Ba2SnIn [No. 8]
functional: DFT-PBEsol
remark: doubtful: it relaxed to a cell whose proportions differ from the given one's by over 8%
heat of formation: -0.45 eV per atom